First-principles data

Formula; Symmetry; Case; Functional; E_vac − EF [eV]
TaNb₅P₆(010); Imm2, orthorhombic; d_slab = 15.1 Å; DFT-PBE; 4.6
W₃MoSi₈(010); Cmmm, orthorhombic; d_slab = 11.8 Å; DFT-r2SCAN; 4.6
MgPb(11-20); R-3m, rhombohedral; d_slab = 8.9 Å; DFT (LDA); 3.9
ZrCo₆Ge₆(10-11); P6/mmm, hexagonal; d_slab = 3.8 Å; DFT-PBE; 4.6
OsSbSe; P21/c; (001) surface, 5.9 Å film; DFT-PBEsol; 4.7
Li2Pt3B; P4332; (001) surface, 10.1 Å film; BLYP; 3.9
CoNiAl₂(001); P2₁, monoclinic; d_slab = 13.7 Å; DFT (LDA); 4.7
CsCl-type FeRh(110); -; d_slab = 12.8 Å; DFT-PBEsol; 4.9
zinc-blende BP(110); F-43m, cubic; d_slab = 4.8 Å; LAK; 6.1
NiSi; -; (001) film, about 8 Å thick, with Pd for the outermost Ni; DFT-PBEsol; 4.7
TiW(100); Cmmm, orthorhombic; d_slab = 9.4 Å; DFT-PBEsol; 3.9
MgAg2Cd; Fm-3m; (110) surface, 7.0 Å film; DFT (LDA); 4.2